First-principles data

Crystal; Method; Remark; Net Bader charge on the adsorbate [e]; Work function change on adsorption (one adsorbate per 1.2 nm²) [eV]; Highest harmonic wavenumber of the adsorbate [cm-1]
BCl adsorbed on Mo(111); rev-vdW-DF2; some starts fell apart, so it may be short-lived; -0.84; 0.06; 621